crystal  space group  theory  remark  formation energy per atom [eV/atom]
VTi2B6  P6/mmm  r²SCAN-L  -  -0.93
IrCdLiH6  F-43m  revTPSS  -  -0.13
ordered Mg0.5Zn0.5Ag  Fm-3m  PET-OMAD-S (machine-learned potential)  -  -0.17
IrHfLiGe  F-43m  RPA@r²SCAN  -  -0.75
AlGa2N2Sb  P3m1  revTPSS  doubtful: it includes the strain energy of another functional's geometry  -0.45
AuPtTi2  Cmmm  revTPSS  doubtful: it includes the strain energy of another functional's geometry  -0.61
Al3As2N  Cmc2_1  PET-OMAD-S (machine-learned potential)  -  -0.66
AsSeCl  P3m1  r²SCAN+D3(BJ)  -  -0.43